DFT results

α-quartz SiO2 [P3221], P on Si's site next to Sn on Si's site, charge +1 by r2SCAN (remark: such values missed their lab check) -> initial-state O 1s binding-energy shift from the perfect crystal (one atom 3.1 Å from the defect's centre) 0.99 eV, initial-state Si 2p binding-energy shift from the perfect crystal (one atom 3.5 Å from the defect's centre) 1.28 eV, initial-state Si 2p binding-energy shift from the perfect crystal (one atom 3.6 Å from the defect's centre) 0.54 eV, initial-state Si 2p binding-energy shift from the perfect crystal (one atom 3.8 Å from the defect's centre) 1.28 eV, initial-state Si 2p binding-energy shift from the perfect crystal (one atom 4.0 Å from the defect's centre) 0.54 eV, initial-state Si 2p binding-energy shift from the perfect crystal (one atom 4.1 Å from the defect's centre) 1.16 eV